monoclinic ZrVMo₂ (P2/m, monoclinic) by GGA-PBE -> near-Fermi-level density of states (DOS, window half-width ≈ 0.2 eV) 1.120 states/eV per atom, average electron speed at the Fermi level 3.943 10⁵ m/s
1T-TiTe₂ (P-3m1, trigonal), (0001) biaxial strain, ε = -2.4% by rev-vdW-DF2 -> wavenumber of the lowest-lying optical phonon at the Brillouin zone centre (negative if imaginary) 99.15 cm-1
AuGaS2 (P-6m2) by DFT-LDA -> E_f -0.08 eV/atom
orthorhombic InCuO (Cmme, orthorhombic) by GGA-PBEsol -> d_max from O to its first coordination shell 1.819 Å